Computed values

| Crystal | Space group | System | Functional | Remark | Result |
|---|---|---|---|---|---|
| 4H-SiC | P63mc, No. 186 | defect pair of an As atom occupying a Si lattice site and a H interstitial, at the h site of Si, total magnetic moment 0 μ_B for q = +2 and 1 μ_B for q = +1, metastable configuration for q = +1 | DD-r²SCAN | one charge is never the lowest (negative U); the pair isn't bound at some charges; one vibration describes it poorly; from an extrapolated curve; such values missed their lab check | Huang Rhys factor (charge +1, from the geometry of charge +2) 19 |
| InGaZnO4 | P2/m | Sn on In's site next to interstitial O, with its cations ordered, on the In site with 6 O neighbours at a mean 2.19 Å, net spin 1 μB at charge 0 and 0 μB at charge -1 | HSE06 | one charge is never the lowest (negative U); it has rearranged away from the named sites; the pair isn't bound at some charges; one vibration describes it poorly; such values missed their lab check | Huang Rhys factor (charge 0, from the geometry of charge -1) 48; effective phonon energy (charge 0, along the 0/-1 configuration coordinate) 20 meV; Huang Rhys factor (charge -1, from the geometry of charge 0) 54; effective phonon energy (charge -1, along the 0/-1 configuration coordinate) 34 meV |
| monoclinic ZrO2 | P21/c | Se on O's site, on the O site with 4 Zr neighbours at a mean 2.21 Å, net spin 0 μB at charge +6 and 1 μB at charge +5, in a metastable form at charge +6 | r²SCAN | it has rearranged away from the named sites; one charge is never the lowest (negative U); an unsure charge correction; one vibration describes it poorly; from an extrapolated curve; such values missed their lab check | Huang Rhys factor (charge +6, from the geometry of charge +5) 66 |
| low quartz (SiO2) | - | defect pair of a F atom occupying an O lattice site and a Sn atom occupying a Si lattice site, total magnetic moment 0 μB for q = +1 and 1 μB for q = 0, metastable configuration at q = +1 | HISS | it has rearranged away from the named sites; one vibration describes it poorly; such values missed their lab check | Huang Rhys factor (charge +1, from the geometry of charge 0) 100; effective phonon energy (charge +1, along the +1/0 configuration coordinate) 18 meV; Huang Rhys factor (charge 0, from the geometry of charge +1) 120; effective phonon energy (charge 0, along the +1/0 configuration coordinate) 17 meV; emission width at 0 K (electron capture at charge +1) 0.56 eV; emission width at 0 K (hole capture at charge 0) 0.55 eV |
| α-Al2O3 | R-3c, No. 167 | W interstitial, total magnetic moment 0 μB for q = 0 and 1 μB for q = -1 | HSE06 | a lower electronic state was found; one charge is never the lowest (negative U); one vibration describes it poorly; from an extrapolated curve; such values missed their lab check | Huang Rhys factor (charge -1, from the geometry of charge 0) 47 |
| diamond-cubic Ge | Fd-3m | As on Ge's site next to C on Ge's site, net spin 0 μB at charge +1 and 1 μB at charge 0 | DD-r²SCAN | a lower electronic state was found; the pair isn't bound at some charges; one vibration describes it poorly; from an extrapolated curve; such values missed their lab check | Huang Rhys factor (charge 0, from the geometry of charge +1) 31 |
| CaF2 | Fm-3m | vacancy of Ca, net spin 1 μB at charge +1 and 0 μB at charge 0 | r²SCAN | a lower electronic state was found; one vibration describes it poorly; from an extrapolated curve; such values missed their lab check | Huang Rhys factor (charge +1, from the geometry of charge 0) 32 |
| beta-Si3N4 | P63/m, No. 176 | defect pair of a H interstitial and a H interstitial, total magnetic moment 0 μB for q = +2 and 1 μB for q = +1 | DD-r²SCAN | one charge is never the lowest (negative U); the pair isn't bound at some charges; one vibration describes it poorly; such values missed their lab check | Huang Rhys factor (charge +2, from the geometry of charge +1) 33; effective phonon energy (charge +2, along the +2/+1 configuration coordinate) 140 meV; effective phonon energy (charge +1, along the +2/+1 configuration coordinate) 80 meV |
| beta-Ga2O3 | C2/m | Au on Ga's site, on the Ga site with 6 O neighbours at a mean 2.00 Å, net spin 1 μB at charge -1 and 0 μB at charge -2 | HISS | it has rearranged away from the named sites; one vibration describes it poorly; such values missed their lab check | Huang Rhys factor (charge -1, from the geometry of charge -2) 120; effective phonon energy (charge -1, along the -1/-2 configuration coordinate) 13 meV; Huang Rhys factor (charge -2, from the geometry of charge -1) 140; effective phonon energy (charge -2, along the -1/-2 configuration coordinate) 13 meV |
| ZB GaAs | - | defect pair of a Te atom occupying an As lattice site and a missing As atom, total magnetic moment 0 μB for q = +2 and 1 μB for q = +1 | HSE06 | one charge is never the lowest (negative U); one vibration describes it poorly; such values missed their lab check | Huang Rhys factor (charge +2, from the geometry of charge +1) 39; effective phonon energy (charge +2, along the +2/+1 configuration coordinate) 11 meV; Huang Rhys factor (charge +1, from the geometry of charge +2) 41; effective phonon energy (charge +1, along the +2/+1 configuration coordinate) 11 meV; emission width at 0 K (electron capture at charge +2) 0.12 eV; emission width at 0 K (hole capture at charge +1) 0.14 eV |
| zinc-blende ZnS | - | missing Zn atom, total magnetic moment 0 μB for q = 0 and 1 μB for q = -1 | DD-r²SCAN | one charge is never the lowest (negative U); one vibration describes it poorly; from an extrapolated curve; such values missed their lab check | Huang Rhys factor (charge 0, from the geometry of charge -1) 29 |
| 2H-AlN | - | defect pair of a Mg atom occupying an Al lattice site and a H interstitial, total magnetic moment 0 μB for q = 0 and 1 μB for q = -1, metastable configuration at q = -1 | DD-r²SCAN | one charge is never the lowest (negative U); one vibration describes it poorly; from an extrapolated curve; such values missed their lab check | Huang Rhys factor (charge -1, from the geometry of charge 0) 25 |
| hexagonal La2O3 | P-3m1 | Bi on La's site, net spin 0 μB at charge +2 and 1 μB at charge +1 | r²SCAN | one charge is never the lowest (negative U); one vibration describes it poorly; from an extrapolated curve; such values missed their lab check | Huang Rhys factor (charge +2, from the geometry of charge +1) 51 |
| hafnon (HfSiO4) | - | N atom occupying an O lattice site, total magnetic moment 1 μB for q = +4 and 2 μB for q = +3 | r²SCAN | it has rearranged away from the named sites; the same atoms are lower as another defect; one charge is never the lowest (negative U); the spin is unsure; one vibration describes it poorly; from an extrapolated curve; such values missed their lab check | Huang Rhys factor (charge +4, from the geometry of charge +3) 57 |
| diamond cubic Si | Fd-3m | Au on Si's site next to interstitial Si, net spin 0 μB at charge +1 and 1 μB at charge 0 | r²SCAN | it has rearranged away from the named sites; one charge is never the lowest (negative U); one vibration describes it poorly; from an extrapolated curve; such values missed their lab check | Huang Rhys factor (charge 0, from the geometry of charge +1) 15 |
| zinc-blende GaP | F-43m | interstitial Ga, net spin 0 μB at charge +1 and 1 μB at charge 0 | HISS | one charge is never the lowest (negative U); one vibration describes it poorly; such values missed their lab check | Huang Rhys factor (charge +1, from the geometry of charge 0) 55; effective phonon energy (charge +1, along the +1/0 configuration coordinate) 19 meV; effective phonon energy (charge 0, along the +1/0 configuration coordinate) 12 meV; emission width at 0 K (hole capture at charge 0) 0.14 eV |